Calculated properties

According to WC, Cd2MgSSe2 [Imm2] has a calculated band gap of 1.06 eV.

At the r2SCAN+rVV10 level, PdInF6 [C2/m] shows a volume of 13.4 Å³ per atom.